crystal, space group, case, method, density of states N(E) averaged over approximately EF ± 0.2 eV [states/eV per atom], spin polarization ratio near the Fermi energy [%], highest spin moment of any atom [Bohr magnetons]
Ca2Co3Cu, R-3m, using the Ca2Co3Au cell parameters, r2SCAN, 0.583, -44.51, 1.693